Ba2TiNbO6 (No. 225) by r2SCAN => formation energy -3.28 eV atom⁻¹
Ba2RuGaO6 (No. 225) by PBEsol (remark: not the ground state) => formation energy -2.07 eV atom⁻¹
Ir3Ga (No. 123) by HSE06 (remark: doubtful: it includes the strain energy of another functional's geometry) => formation energy -0.17 eV atom⁻¹
SrYGa4 (F-43m) by vdW-DF2 => formation energy -0.32 eV atom⁻¹
Ca3Y2LuRh6 (No. 65) by optB88-vdW (remark: doubtful: it includes the strain energy of another functional's geometry) => formation energy -0.72 eV atom⁻¹
WV2C2Si (No. 194) by PBEsol => formation energy -0.37 eV atom⁻¹
Tl2SnPbBr6 (R3) by PBEsol => formation energy -0.93 eV atom⁻¹
CaGeTeSe (No. 10) by r2SCAN => formation energy -0.98 eV atom⁻¹
MgBeGeSiAs4 (No. 82) by PBEsol => formation energy -0.18 eV atom⁻¹
Sc3AgGa2 (No. 123) by rev-vdW-DF2 (remark: doubtful: it includes the strain energy of another functional's geometry) => formation energy -0.52 eV atom⁻¹
H2AlBr5 (No. 1) by r²SCAN+D4 => formation energy -0.91 eV atom⁻¹
InAlAsSb (No. 17) by r2SCAN => formation energy -0.34 eV atom⁻¹
YAuNiGe2 (No. 119) by HSE06 (remark: doubtful: it includes the strain energy of another functional's geometry) => formation energy -0.60 eV atom⁻¹
ordered Hg0.25Zn0.75Se (No. 215) by PBEsol => formation energy -0.54 eV atom⁻¹
Na3InP2 (Ibam) by MACE-MPA-0 (machine-learned potential) => formation energy -0.36 eV atom⁻¹
GdLiO2 (No. 166) by SevenNet-0 (machine-learned potential) => formation energy -2.77 eV atom⁻¹
K2MgCl2I2 (No. 139) by PBEsol => formation energy -1.75 eV atom⁻¹
LiSr2CuO4 (No. 123) by SevenNet-l3i5 (machine-learned potential) => formation energy -1.95 eV atom⁻¹
Ba3As2 (P-3m1) by RPA@r²SCAN (remark: doubtful: it includes the strain energy of another functional's geometry) => formation energy -1.25 eV atom⁻¹
AuBPAs (No. 25) by HSE06 (remark: doubtful: it includes the strain energy of another functional's geometry) => formation energy -0.05 eV atom⁻¹
Ta3NbNi2 (Amm2) by MACE-MPA-0 (machine-learned potential) => formation energy -0.11 eV atom⁻¹
cesium hexafluorotitanate (No. 225) by SCAN => formation energy -3.55 eV atom⁻¹
BaRaSe2 (No. 59), 2 + 2 superlattice by r2SCAN => formation energy -2.31 eV atom⁻¹
Li6SbAs (P-6m2), 1 + 1 superlattice by PBEsol => formation energy -0.66 eV atom⁻¹